Calculated properties

DFT (LDA) run on HgCdSSe in #25, in the unit cell of HgZnSSe finished: lowest optical phonon at the zone centre (negative if imaginary) = -37.26 cm⁻¹
AM05 run on δ-WN in P-6m2 finished: lowest optical phonon at the zone centre (negative if imaginary) = 482.7 cm⁻¹
DFT (r2SCAN) run on Li2CuO2 in #71 finished: lowest optical phonon at the zone centre (negative if imaginary) = 242.2 cm⁻¹
SCC-DFTB+LJ (tight binding) run on C, sheet, +2.4% biaxial strain in its plane finished: lowest optical phonon at the zone centre (negative if imaginary) = 803.9 cm⁻¹
DFT-PBE run on GaBAs2 in #160, in the unit cell of GaBP2 finished: lowest optical phonon at the zone centre (negative if imaginary) = 65.01 cm⁻¹
WC run on Sn2SSe in P4/mmm, +1.6% uniaxial strain along [100] finished: lowest optical phonon at the zone centre (negative if imaginary) = -57.22 cm⁻¹
PBE+D3 run on trigonal Te in #152, +2.25% axial strain in the [1-100] direction finished: lowest optical phonon at the zone centre (negative if imaginary) = 78.27 cm⁻¹
PET-OMat-S (machine-learned potential) run on AgIn2S4 in #139 finished: lowest optical phonon at the zone centre (negative if imaginary) = -89.95 cm⁻¹
GFN1-xTB (tight binding) run on TiO2 in #154, +1.6% (0001) biaxial strain finished: lowest optical phonon at the zone centre (negative if imaginary) = 49.86 cm⁻¹
PET-MAD-S 1.6+D3(BJ) (machine-learned potential) run on HfSSe in #12, under 4.5 GPa pressure finished: lowest optical phonon at the zone centre (negative if imaginary) = 58.44 cm⁻¹
DFT-PBE run on KPS3 in #12 finished: lowest optical phonon at the zone centre (negative if imaginary) = 48.54 cm⁻¹
rigid-ion Morse (force field) run on CaSrZr2O6 in #65 finished: lowest optical phonon at the zone centre (negative if imaginary) = -45.41 cm⁻¹
DFT (LDA) run on 4H hexagonal Ag finished: lowest optical phonon at the zone centre (negative if imaginary) = 52.83 cm⁻¹
DFT-PBEsol run on anti-Ruddlesden-Popper Ca4Sb2O finished: lowest optical phonon at the zone centre (negative if imaginary) = 75.35 cm⁻¹
DFT-PBEsol run on GaAlPAs in #156, +0.5% (0001) biaxial strain finished: lowest optical phonon at the zone centre (negative if imaginary) = 50.53 cm⁻¹
DFT-PBE run on AlCu in #187 finished: lowest optical phonon at the zone centre (negative if imaginary) = 170.8 cm⁻¹
rigid-ion Morse (force field) run on MgZnSi2O6 in #8 finished: lowest optical phonon at the zone centre (negative if imaginary) = 143.2 cm⁻¹
DFT (r2SCAN) run on TlGaS2, nanosheet, under an in-plane biaxial strain of +2% finished: lowest optical phonon at the zone centre (negative if imaginary) = 48.19 cm⁻¹
DFT-PBEsol run on Cs2LiIrC6N6 in #225, +3.6% (001) biaxial strain finished: lowest optical phonon at the zone centre (negative if imaginary) = -45.90 cm⁻¹, mean electronic relative permittivity = 2.627, long-wavelength refractive index (mean over directions) = 1.621, birefringence (extraordinary less ordinary index) = -0.003
DFT-PBEsol run on LaBiAl2O6 in #121 finished: lowest optical phonon at the zone centre (negative if imaginary) = -122.8 cm⁻¹
DFT-PBE run on CsRbFCl in #99 finished: lowest optical phonon at the zone centre (negative if imaginary) = 28.86 cm⁻¹, mean electronic relative permittivity = 2.179, long-wavelength refractive index (mean over directions) = 1.476, birefringence (extraordinary less ordinary index) = -0.005
DFT-PBE run on Ba3ZrSn2O9 in #123, -1.2% (001) biaxial strain finished: lowest optical phonon at the zone centre (negative if imaginary) = 74.51 cm⁻¹, mean electronic relative permittivity = 4.795, long-wavelength refractive index (mean over directions) = 2.190
PET-OMat-S (machine-learned potential) run on Mg2CdZnO4 in P3m1, -2% biaxial strain in the (11-20) plane finished: lowest optical phonon at the zone centre (negative if imaginary) = 57.83 cm⁻¹
SevenNet-0 (machine-learned potential) run on Sc2O2Se in I4/mmm finished: lowest optical phonon at the zone centre (negative if imaginary) = -45.36 cm⁻¹